{"compound": "gas-phase reaction Mo(OMe)4 → MoH(OMe)3 + HCHO", "method": "transition-state theory on r²SCAN-D4//PBE0-D3(BJ)", "remark": "not checked against measurements; the saddle lies below the separated products; a ground state's spin is unsure; the products need a change of spin", "log10 of the high-pressure-limit rate constant in s⁻¹ at 200 °C": 3.0}